Calculated properties

Task: estimate the r2SCAN+rVV10 result for an unsupported 6-cation-layer Hf0.5Zr0.5O2 (001) slab cleaved from the monoclinic P21/c phase (1×2 slab model, Hf and Zr on alternating atomic planes, nothing adsorbed) (remark: not checked against measurements; the k-mesh can miss a band edge).
Answer: mean IE of the two faces 7.92 eV, mean electron affinity of the two faces 3.51 eV and calculated E_gap (counting any surface states) 4.41 eV

Task: estimate the r2SCAN+rVV10 result for a cubic HfO2 (111) slab model (space group P-43m, 5 cation layers, no substrate) (O → NH substitution, 2 per 44 Å² on each side) (remark: not checked against measurements; the film left that phase as it relaxed, and what it became depends on the search; sensitive to the arrangement of H; the k-mesh can miss a band edge).
Answer: ionisation energy on the higher-vacuum-level side 6.09 eV, ionisation energy I measured to the lower of the slab's two vacuum levels 4.15 eV, electron affinity (EA) at the higher-vacuum-level face 3.31 eV, electron affinity of the surface with the lower vacuum level 1.38 eV and calculated E_gap (counting any surface states) 2.78 eV